Q: What does DD-PBE0 on HSE06 geometries give for a pair made of a N vacancy and Si substituting for Al in wurtzite aluminium nitride (P63mc, hexagonal) (charge -1, spin 1/2, about Cs symmetry, nucleus: Al with 3 N at 1.93 to 1.95 Å, 2.71 Å from the atom with the most spin, mean of 2 alike) (remark: the isotropic part lacks core polarization)?
A: The ²⁷Al isotropic hyperfine coupling constant is 313 MHz and the ²⁷Al anisotropic hyperfine constant b (A∥ = a + 2b) is 18.7 MHz.

Task: estimate the DD-PBE0 on HSE06 geometries result for N on O's site next to Si on Al's site in α-Al2O3 (R-3c) (charge +1, spin 1/2, about C1 symmetry, nucleus: Al with 5 O at 1.86 to 1.97 Å and 1 N at 1.93 Å, 1.93 Å from the atom with the most spin) (remark: the isotropic part lacks core polarization).
Answer: ²⁷Al isotropic hyperfine coupling constant -21.0 MHz and ²⁷Al anisotropic hyperfine constant b (A∥ = a + 2b) 1.32 MHz